TiWRu₄ZnSn (space group P4/mmm) / HSE06 / calculated bandgap energy 0.00 eV
ScTiTe₂ (space group P3̄m1) / r²SCAN / bulk modulus B_0 63 GPa
CdSiSb2 (space group I-42d), wavelength: 850, thickness: 800, diameter: 10, bias: 2.8, gap: HSE06, bands: hse06 / AMSET (on HSE06's bands) / electron mobility in the photodiode 7828.8 cm2/V·s / μ_h (photodiode) 953.0 cm2/V·s
YFeCoSi₂ (space group I4̄m2) / r²SCAN / E_form -0.65 eV/atom
TeSe₂ (space group C2) / r2SCAN+rVV10 / E_form -0.01 eV/atom
LiMg₂Sc₂AsS₄(101) slab (space group C2/m) / r2SCAN+rVV10 / E_surf 0.67 J/m²
Li5Ag2CuMg4Ge4Te16 (space group P1) / r²SCAN / E_form -0.58 eV/atom
LaCuSi₂ (space group Cmcm) / linear response in r2SCAN / electron-phonon coupling constant λ 0.39
Na6PdGe2S8 (space group P-1) / rev-vdW-DF2 / density 2.79 g/cm³ / decomposition energy ΔE_d (compound minus competing phases) 32 meV atom⁻¹
LiMg₄Pd₄GeSb₃ (space group R3m) / PBEsol / density 6.57 g/cm³ / decomposition energy ΔE_d (compound minus competing phases) 26 meV atom⁻¹ / total DOS at the Fermi energy 0.38 per eV per atom
Ta2NbB2 (space group Cmmm), (210) surface / r²SCAN / WF 4.19 eV
Ba6CoIn2Ta3O18 (space group R-3m), (10-14) surface, no spin / r2SCAN+rVV10 / E_surf 1.28 J/m²
Sc₄GeS₃ (space group P4/mmm) / r²SCAN / calculated bandgap energy 0.00 eV
MgV₂N₃ (space group P6₃/mmc) / r²SCAN / modulus of elasticity in shear 198 GPa / Young's modulus E 477 GPa
AgInSi₂As₄ (space group I4̄), temperature: 300, grain: 50 / Boltzmann equation in PET-MAD, on a structure that the potential relaxed and DFT didn't / average lattice thermal conductivity at 300 K from the Boltzmann transport equation with a machine-learned potential 4.50 W/(m·K) / BTE-calculated κ_latt in the direction of easiest heat flow at 300 K (ML interatomic potential) 4.81 W/(m·K) / smallest principal value of the MLIP-based BTE lattice thermal conductivity tensor at 300 K 3.88 W/(m·K) / MLIP-based Boltzmann-transport lattice thermal conductivity anisotropy (highest/lowest direction) at 300 K 1.24 / orientation-averaged phonon thermal conductivity at 300 K excluding phonon-isotope scattering (BTE with MLIP force constants) 4.52 W/(m·K) / mean ratio of phonon linewidth to phonon frequency at 300 K from the Boltzmann equation with MLIP force constants 1.31 %
WO₃(112̄0) slab (space group P3) / r²SCAN / E_surf 0.60 J/m²
LiPtAsO₅ (space group P1̄), temperature: 300 / HSE06 / lattice part of the thermal conductivity parallel to c at 300 K (Boltzmann transport theory, HSE06 hybrid DFT) 22.00 W/(m·K)
Lu₂CdO₄ (space group Fd3̄m) / r²SCAN / atomic volume 14.6 Å³/atom
β-SO₃(102) slab (space group P2₁/c) / r2SCAN+rVV10 / E_surf 0.13 J/m²
BiAsSe₃ (space group Pnma) / HSE06 / calculated minimum vertical gap between the valence and conduction bands 1.07 eV
Ga₂HfS₄ (space group P3m1) / r2SCAN+rVV10 / bulk modulus B_0 37 GPa
SrThAsP (space group P2₁/c), temperature: 300, grain: 50 / Boltzmann equation in PET-MAD, on a structure that the potential relaxed and DFT didn't / average lattice thermal conductivity at 300 K from the Boltzmann transport equation with a machine-learned potential 4.49 W/(m·K) / BTE-calculated κ_latt in the direction of easiest heat flow at 300 K (ML interatomic potential) 4.85 W/(m·K) / smallest principal value of the MLIP-based BTE lattice thermal conductivity tensor at 300 K 3.97 W/(m·K) / MLIP-based Boltzmann-transport lattice thermal conductivity anisotropy (highest/lowest direction) at 300 K 1.22 / orientation-averaged phonon thermal conductivity at 300 K excluding phonon-isotope scattering (BTE with MLIP force constants) 4.51 W/(m·K) / mean ratio of phonon linewidth to phonon frequency at 300 K from the Boltzmann equation with MLIP force constants 1.26 %
As₂S₃ (space group Pnma) / r2SCAN+rVV10 / bulk modulus B_0 27 GPa [expt.: As2S3 (amorphous): bulk modulus = 13 GPa]
Li₂EuHfF₈ (space group I4̄) / r²SCAN / density 5.67 g/cm³ / decomposition energy ΔE_d (compound minus competing phases) -1 meV atom⁻¹ / cohesive energy 5.37 eV/atom
Zn₁₉Ta₁₄Te₁₈S₄ (space group P4̄m2), wavelength: 555, thickness: 200 / r2SCAN, for the best-conducting or the mean polarisation (remark: above a zero of ε1 at 0.58 eV that is too damped to count) / energy of the first plasmon for the polarisation of highest conductivity or averaged over polarisations 17.05 eV
BiS₂ (space group C2/m) / perturbation theory (r2SCAN) / high-frequency dielectric constant used as input to AMSET 11.9
NiGe₅As₄ (space group I4̄), temperature: 300 / Boltzmann equation in PET-MAD, on a structure that the potential relaxed and DFT didn't / mean ratio of phonon linewidth to phonon frequency at 300 K from the Boltzmann equation with MLIP force constants 0.80 % / κ_C/(κ_P + κ_C) at 300 K (phonon BTE, ML potential) 1.24 % / relative weight of the four-phonon channel in the scattering of phonons that carry heat, from MLIP-based Boltzmann transport at 300 K 8.4 % / MFP below which phonons contribute 50% of κ_lat at 300 K (ML potential, BTE) 80.4 nm
Hg₂ZnS₃ (space group Imm2) / r2SCAN+rVV10 / E_form -0.45 eV/atom
Ca₂WRe₂O₁₂ (space group C2/c), temperature: 300 / Boltzmann equation in PET-MAD, on a structure that the potential relaxed and DFT didn't / average lattice thermal conductivity at 300 K from the Boltzmann transport equation with a machine-learned potential 1.38 W/(m·K) / BTE-calculated κ_latt in the direction of easiest heat flow at 300 K (ML interatomic potential) 1.54 W/(m·K) / smallest principal value of the MLIP-based BTE lattice thermal conductivity tensor at 300 K 1.23 W/(m·K) / MLIP-based Boltzmann-transport lattice thermal conductivity anisotropy (highest/lowest direction) at 300 K 1.25 / orientation-averaged phonon thermal conductivity at 300 K excluding phonon-isotope scattering (BTE with MLIP force constants) 1.39 W/(m·K) / mean ratio of phonon linewidth to phonon frequency at 300 K from the Boltzmann equation with MLIP force constants 3.62 %
HgAsP (space group R3m) / r2SCAN+rVV10 / density 6.85 g/cm³ / decomposition energy ΔE_d (compound minus competing phases) 63 meV atom⁻¹ / cohesive energy 2.39 eV/atom
Zn₃Ga₄N₆ (space group Pnnm) / r²SCAN / E_form -0.35 eV/atom
α-MoO₃ (space group Pnma) / r2SCAN+D4 / modulus of elasticity in shear 45 GPa / Young's modulus E 106 GPa